bare CoSi2(111), ending in a Si-Co-Si trilayer, ordered monolayer of the phosphonic acid C6H7O3P (R-PO(OH)2 → RPO3H* + ½ H2, R = phenyl), 3.28 molecules per square nanometre, with 2 in the computational cell
functional: BEEF-vdW on rev-vdW-DF2 geometries
remark: this kind of calculation missed its lab check; such changes were mostly too negative; a proton has passed between the heads, so the equation gives their average form
work function change upon coating: -1.55 eV

clean rutile TiO2 (110) surface, ordered monolayer of the thiol C11H24S (R-SH → RS* + H*, R = undecyl, H* on a surface anion), 2.61 molecules per square nanometre, with 1 in the computational cell
functional: rev-vdW-DF2
remark: this kind of calculation missed its lab check; sensitive to the slab's thickness; such changes were mostly too negative
work function change upon coating (vacuum level shift, no band bending): -0.68 eV

pristine Rh(111), ordered monolayer of the phosphonic acid C4H11O3P (R-PO(OH)2 → RPO3H* + ½ H2, R = butyl), 4.6 molecules per square nanometre, with 2 in the computational cell
functional: BEEF-vdW on rev-vdW-DF2 geometries
remark: this kind of calculation missed its lab check; such changes were mostly too negative
work function change upon coating: -1.34 eV

pristine Al(111), ordered monolayer of the thiol C4H10S (R-SH → RS* + ½ H2, R = butyl), 4.15 molecules per square nanometre, with 2 in the computational cell
functional: rev-vdW-DF2
remark: this kind of calculation missed its lab check; such changes were mostly too negative; a thicker slab binds a little more weakly
work function change upon coating: -0.84 eV

pristine W(110), ordered monolayer of the phosphonic acid C7H9O3P (R-PO(OH)2 → RPO3H* + ½ H2, R = benzyl), 4.04 molecules per square nanometre, with 2 in the computational cell
functional: optB88-vdW on rev-vdW-DF2 geometries
remark: this kind of calculation missed its lab check; such changes were mostly too negative; noisy by about 0.05 eV
work function change upon coating: -2.42 eV

bare GaN(10-10), ordered monolayer of the sulfonic acid C4H10O3S (R-SO3H → RSO3* + H*, R = butyl, H* on a surface anion), 2.43 molecules per nm², 2 per cell
functional: optB88-vdW on rev-vdW-DF2 geometries
remark: this kind of calculation missed its lab check; such changes were mostly too negative
work function change upon coating (vacuum level shift, no band bending): -0.26 eV

bare Pt(111), ordered monolayer of the sulfonic acid C6H6O3S (R-SO3H → RSO3* + ½ H2, R = phenyl), 5 molecules per nm², 2 per cell
functional: BEEF-vdW on rev-vdW-DF2 geometries
remark: this kind of calculation missed its lab check; such changes were mostly too negative; includes a rearrangement of the surface
work function change upon coating: -2.76 eV

bare Ta(110), ordered monolayer of the amine C4H11N (R-NH2 → RNH2*, R = butyl), 5.21 molecules per nm², 2 per cell
functional: BEEF-vdW on rev-vdW-DF2 geometries
remark: this kind of calculation missed its lab check; such changes were mostly too negative
work function change upon coating: -2.96 eV

bare AlN(10-10), ordered monolayer of the phosphonic acid C2H7O3P (R-PO(OH)2 → RPO3H* + H*, R = ethyl, H* on a surface anion), 2.59 molecules per nm², 2 per cell
functional: BEEF-vdW on rev-vdW-DF2 geometries
remark: this kind of calculation missed its lab check; such changes were mostly too negative; protons moved, so the layer isn't quite the equation's product
work function change upon coating (vacuum level shift, no band bending): 0.77 eV

bare tetragonal SrTiO3(001), TiO2-ended, ordered monolayer of the alcohol C10H5F17O (R-OH → RO* + H*, R = 1H,1H,2H,2H-perfluorodecyl, H* on a surface anion), 1.65 molecules per square nanometre, with 1 in the computational cell
functional: optB88-vdW on rev-vdW-DF2 geometries
remark: this kind of calculation missed its lab check; such changes were mostly too negative
work function change upon coating (vacuum level shift, no band bending): -0.03 eV

pristine Pd(111), ordered monolayer of the amine C8H19N (R-NH2 → RNH2*, R = octyl), 4.36 molecules per square nanometre, with 2 in the computational cell
functional: rev-vdW-DF2
remark: this kind of calculation missed its lab check; r2SCAN+rVV10's magnetism here may be an artefact; such changes were mostly too negative
work function change upon coating: -2.94 eV

pristine Ni(111), ordered monolayer of the alcohol C10H5F17O (R-OH → RO* + ½ H2, R = 1H,1H,2H,2H-perfluorodecyl), 3.21 molecules per square nanometre, with 1 in the computational cell
functional: BEEF-vdW on rev-vdW-DF2 geometries
remark: this kind of calculation missed its lab check; such changes were mostly too negative
work function change upon coating: -0.39 eV

pristine Ir(111), ordered monolayer of the thiol C7H8S (R-SH → RS* + ½ H2, R = benzyl), 4.49 molecules per square nanometre, with 2 in the computational cell
functional: rev-vdW-DF2
remark: this kind of calculation missed its lab check; such changes were mostly too negative
work function change upon coating: -2.03 eV

pristine Ag(111), ordered monolayer of the phosphonic acid C11H25O3P (R-PO(OH)2 → RPO3H* + ½ H2, R = undecyl), 3.97 molecules per square nanometre, with 2 in the computational cell
functional: optB88-vdW on rev-vdW-DF2 geometries
remark: this kind of calculation missed its lab check; such changes were mostly too negative; noisy by about 0.05 eV
work function change upon coating: -0.47 eV

unpassivated (10-10) face of wurtzite ZnO, ordered monolayer of C6H6O (R-OH → RO* + H*, R = phenyl, H* on a surface anion), 2.98 molecules per square nanometre, with 1 in the computational cell
functional: BEEF-vdW on rev-vdW-DF2 geometries
remark: this kind of calculation missed its lab check; such changes were mostly too negative
work function change upon coating (vacuum level shift, no band bending): -0.56 eV

bare Au(111), ordered monolayer of the alkyne C6H10 (R-C≡CH → RCC* + ½ H2, R = butyl), 5.49 molecules per nm², 2 per cell
functional: rev-vdW-DF2
remark: this kind of calculation missed its lab check; such changes were mostly too negative; without the herringbone reconstruction
work function change upon coating: -2.26 eV

bare rutile GeO2(110), ordered monolayer of the amine C18H39N (R-NH2 → RNH2*, R = octadecyl), 4.2 molecules per nm², 3 per cell
functional: BEEF-vdW on rev-vdW-DF2 geometries
remark: this kind of calculation missed its lab check; sensitive to the slab's thickness; such changes were mostly too negative; not every molecule is bonded to the surface
work function change upon coating (vacuum level shift, no band bending): -2.97 eV

unmodified NiAl (110) surface, ordered monolayer of C6H6O (R-OH → RO* + ½ H2, R = phenyl), 4.33 molecules per square nanometre, with 2 in the computational cell
functional: BEEF-vdW on rev-vdW-DF2 geometries
remark: this kind of calculation missed its lab check; such changes were mostly too negative
work function change upon coating: -1.27 eV

clean monoclinic ZrO2(-111), ordered monolayer of the phosphonic acid C11H26NO3P (R-PO(OH)2 → RPO3H* + H*, R = 11-aminoundecyl, H* on a surface anion), 4.51 molecules per square nanometre, with 2 in the computational cell
functional: rev-vdW-DF2
remark: this kind of calculation missed its lab check; such changes were mostly too negative; a proton has passed between the heads, so the equation gives their average form
work function change upon coating (vacuum level shift, no band bending): -1.21 eV

pristine Ru(0001), ordered monolayer of the carboxylic acid C19H38O2 (R-COOH → RCOO* + ½ H2, R = octadecyl), 4.54 molecules per square nanometre, with 2 in the computational cell
functional: rev-vdW-DF2
remark: this kind of calculation missed its lab check; such changes were mostly too negative
work function change upon coating: -1.65 eV